When the reaction Rh(C2H4)2(acac)* → Rh(C2H4)2* + acac* on Rh(111) (acac: acetylacetonate) is calculated with optB88-vdW//rev-vdW-DF2 (remark: this method puts whole depositions too far uphill), the ΔE of reaction with adsorbates at infinite separation is 0.07 eV.
When the reaction Mo(OH)Cl4* + H* → MoCl4* + H2O* on Mo(110) is calculated with RPBE//rev-vdW-DF2 (remark: this method puts whole depositions too far uphill), the ΔE of reaction with adsorbates at infinite separation is 0.24 eV.